Q: What does PBE give for Ba3Hf3Al2O2 (space group P-4m2)?
A: The ρ is 7.192 g/cm^3, the average nearest-neighbor distance is 2.554 Å, the lattice constant a is 4.986 Å, the cell length c is 9.599 Å and the d_avg (O site to first-shell neighbours) is 2.057 Å.

Task: estimate the PBEsol result for NbWCo4 (space group F-43m) (-1.5% [110] uniaxial strain).
Answer: ρ 11.99 g/cm^3, average nearest-neighbor distance 2.437 Å, shortest bond length from Co to its first coordination sphere 2.286 Å, longest Co bond length in the first coordination shell 2.340 Å and mean strain normal to the load axis 0.459 %

Task: estimate the PBE result for Mg2ScTaO6 (space group Pmm2).
Answer: ρ 4.361 g/cm^3, average nearest-neighbor distance 1.927 Å, lattice constant a 3.735 Å, b-axis length 7.728 Å, cell length c 4.888 Å and average Mg-site bond length (12 nearest neighbors) 2.765 Å

Q: What does PBE give for Ba2ZrRuO6 (space group P4/mmm)?
A: The ρ is 6.550 g/cm^3, the average nearest-neighbor distance is 2.217 Å, the lattice constant a is 4.153 Å, the cell length c is 8.275 Å and the average Ru-site bond length (6 nearest neighbors) is 2.055 Å.

Task: estimate the r2SCAN+D3(BJ) result for PbGeBr6 (space group P312).
Answer: ρ 4.527 g/cm^3, average nearest-neighbor distance 2.565 Å, lattice constant a 7.088 Å, cell length c 6.400 Å and average Ge-site bond length (6 nearest neighbors) 2.502 Å

Q: What does r2SCAN give for SiGe (space group P63/mmc)?
A: The ρ is 4.701 g/cm^3, the average nearest-neighbor distance is 2.612 Å, the lattice constant a is 3.765 Å, the cell length c is 5.795 Å and the closest interatomic contact involving silicon is 2.612 Å.

Task: estimate the PBEsol result for CuTaO3 (space group R-3c).
Answer: ρ 8.898 g/cm^3, average nearest-neighbor distance 1.976 Å, lattice constant a 5.163 Å, cell length c 14.19 Å and average Cu-site bond length (6 nearest neighbors) 2.416 Å

Q: What does LDA give for ZrWSiN (space group R3m)?
A: The ρ is 9.594 g/cm^3, the average nearest-neighbor distance is 2.255 Å, the lattice constant a is 3.169 Å, the cell length c is 18.93 Å and the average W-site bond length (3 nearest neighbors) is 2.098 Å.

Task: estimate the PBE result for AuIn (space group Pm-3m).
Answer: ρ 12.00 g/cm^3, average nearest-neighbor distance 3.037 Å, lattice constant a 3.507 Å and average Au-site bond length (8 nearest neighbors) 3.037 Å

Measurements on MgS (cubic, Fm-3m) find a density of 2.68 g/cm³ (298 K).
Task: estimate the PBE result for wurtzite MgS.
Answer: ρ 2.029 g/cm^3, average nearest-neighbor distance 2.464 Å, lattice constant a 4.053 Å, cell length c 6.488 Å and average Mg-site bond length (4 nearest neighbors) 2.466 Å

Task: estimate the PBE result for Zr2GeSiO8 (space group Cmmm).
Answer: ρ 5.180 g/cm^3, average nearest-neighbor distance 1.892 Å, lattice constant a 6.507 Å, b-axis length 6.670 Å, cell length c 6.074 Å and average Ge-site bond length (6 nearest neighbors) 1.965 Å

Task: estimate the PBEsol result for Hf2MnCo (space group I4/mmm).
Answer: ρ 13.08 g/cm^3 and average nearest-neighbor distance 2.687 Å

Task: estimate the PBEsol result for C3Si (space group P-4m2).
Answer: ρ 3.349 g/cm^3, average nearest-neighbor distance 1.686 Å, lattice constant a 2.785 Å, cell length c 4.099 Å and average C-site bond length (4 nearest neighbors) 1.702 Å

Q: What does PBE give for ScTaO4 (space group P-4m2)?
A: The ρ is 7.457 g/cm^3, the average nearest-neighbor distance is 2.016 Å, the lattice constant a is 3.509 Å, the cell length c is 5.241 Å and the average Sc-site bond length (4 nearest neighbors) is 2.056 Å.

Task: estimate the PBEsol result for TiW (space group Pm-3m) (-1% (001) biaxial strain).
Answer: ρ 12.49 g/cm^3, average nearest-neighbor distance 2.715 Å, shortest bond length from W to its first coordination sphere 2.715 Å, longest W bond length in the first coordination shell 2.715 Å and out-of-plane strain normal to (001) 1.465 %

Q: What does PBEsol give for HfZrO4 (space group Cmmm)?
A: The ρ is 7.335 g/cm^3, the average nearest-neighbor distance is 2.089 Å, the lattice constant a is 6.837 Å, the b-axis length is 6.854 Å, the cell length c is 3.224 Å and the closest interatomic contact involving zirconium is 2.091 Å.

Task: estimate the r2SCAN result for ZrGeSiO6 (space group P2).
Answer: ρ 2.919 g/cm^3, average nearest-neighbor distance 1.693 Å, lattice constant a 5.313 Å, b-axis length 6.124 Å, cell length c 5.652 Å and β angle of the conventional unit cell 117.0 °

Task: estimate the PBE result for Zr3C2 (space group P63/mmc).
Answer: ρ 6.214 g/cm^3, average nearest-neighbor distance 2.275 Å, lattice constant a 3.327 Å, cell length c 16.60 Å and d_avg (Zr site to first-shell neighbours) 2.316 Å

Task: estimate the PBEsol result for Nb3AsP2 (space group Cm) (ordered, space group Cm, 42% unlike pairs).
Answer: ρ 7.162 g/cm^3, average nearest-neighbor distance 2.532 Å, lattice constant a 11.88 Å, b-axis length 3.342 Å, cell length c 10.13 Å and β angle of the conventional unit cell 106.5 °

Task: estimate the PBE+D3(BJ) result for HfPtSe4 (space group P2/m).
Answer: ρ 8.509 g/cm^3, average nearest-neighbor distance 2.575 Å, lattice constant a 5.887 Å, b-axis length 3.741 Å, cell length c 6.115 Å and β angle of the conventional unit cell 92.15 °

Task: estimate the r2SCAN result for Ga4N2PAs (space group I-42m).
Answer: ρ 5.362 g/cm^3, average nearest-neighbor distance 2.123 Å, lattice constant a 5.049 Å, cell length c 10.03 Å and average Ga-site bond length (4 nearest neighbors) 2.190 Å

Task: estimate the PBEsol result for VNbC (space group P3m1).
Answer: ρ 7.036 g/cm^3, average nearest-neighbor distance 2.080 Å, lattice constant a 3.002 Å, cell length c 4.715 Å and average V-site bond length (3 nearest neighbors) 2.038 Å

Q: What does PBEsol give for HfSi2N4 (space group P21/m)?
A: The ρ is 5.632 g/cm^3, the average nearest-neighbor distance is 1.779 Å, the lattice constant a is 7.848 Å, the b-axis length is 3.052 Å, the cell length c is 7.906 Å and the β angle of the conventional unit cell is 115.1 °.

Q: What does PBEsol give for V3Ti2Ge3 (space group P63/mcm)?
A: The ρ is 6.639 g/cm^3, the average nearest-neighbor distance is 2.488 Å, the lattice constant a is 7.307 Å, the cell length c is 5.046 Å and the average V-site bond length (15 nearest neighbors) is 2.938 Å.

Task: estimate the PBE+D3(BJ) result for YSb3Te6 (space group R3m).
Answer: ρ 6.367 g/cm^3, average nearest-neighbor distance 3.018 Å, lattice constant a 4.272 Å, cell length c 60.39 Å and average Y-site bond length (6 nearest neighbors) 3.060 Å

Task: estimate the PBEsol result for TiYAl2O6 (space group P4/mmm).
Answer: ρ 4.920 g/cm^3, average nearest-neighbor distance 1.963 Å, lattice constant a 3.651 Å, cell length c 7.260 Å and average Ti-site bond length (12 nearest neighbors) 2.559 Å

Experiment gives unstrained AlF3 (trigonal, R-3c) a density of 3.1 g/cm³.
Q: What does PBEsol give for AlF3 (space group Pm-3m) (+1.5% uniaxial strain along [001])?
A: The ρ is 2.934 g/cm^3, the average nearest-neighbor distance is 1.809 Å, the shortest bond length from F to its first coordination sphere is 1.801 Å, the longest F bond length in the first coordination shell is 1.831 Å and the mean strain normal to the load axis is -0.162 %.

Q: What does PBEsol give for CuPt-type Ga2AsSb?
A: The ρ is 5.447 g/cm^3, the average nearest-neighbor distance is 2.503 Å, the lattice constant a is 4.168 Å, the cell length c is 20.44 Å and the average Ga-site bond length (4 nearest neighbors) is 2.554 Å.

Task: estimate the PBE+D3(BJ) result for B6N5As (space group Cm).
Answer: ρ 2.523 g/cm^3, average nearest-neighbor distance 1.497 Å, lattice constant a 13.11 Å, b-axis length 2.551 Å, cell length c 9.095 Å and β angle of the conventional unit cell 114.7 °

Q: What does r2SCAN+rVV10 give for InBN2 (space group P-3m1)?
A: The ρ is 4.655 g/cm^3, the average nearest-neighbor distance is 1.821 Å, the lattice constant a is 2.606 Å, the cell length c is 18.63 Å and the average In-site bond length (3 nearest neighbors) is 2.606 Å.

Task: estimate the PBE result for ZrVN2 (space group P-6m2).
Answer: ρ 6.828 g/cm^3, average nearest-neighbor distance 2.150 Å, lattice constant a 2.982 Å, cell length c 5.376 Å and average V-site bond length (6 nearest neighbors) 2.115 Å

Task: estimate the PBEsol result for Co3Ir (space group P4/mmm).
Answer: ρ 13.49 g/cm^3, average nearest-neighbor distance 2.467 Å, lattice constant a 2.574 Å and average Ir-site bond length (12 nearest neighbors) 2.571 Å